1. InGaZnO<sub>4</sub> quenched into the amorphous state at 270 K ps⁻¹, O atom (bonded to 1 In and 2 Zn; to 1 In and 3 Zn without the defect; 2.11 Å from the defect) at an O vacancy (charge +2; the missing O was bonded to 1 In, 1 Ga and 2 Zn; nearest metals In at 2.2 Å, Ga at 2.4 Å, Zn at 2.4 Å, Zn at 2.5 Å and In at 3.6 Å): HSE06 on r2SCAN geometries (remark: such values missed their lab check; a learned potential made the glass) ¹⁷O quadrupolar coupling constant C_Q 5.21 MHz